HSE06@PBE gives BrIn2Sb in No. 8 a calculated smallest valence-to-conduction band gap at the same k-point of 0.683 eV.

vdW-DF-cx predicts that ordered In0.5Ga0.5AlSe3 in No. 8 has a calculated smallest valence-to-conduction band gap at the same k-point of 0.749 eV.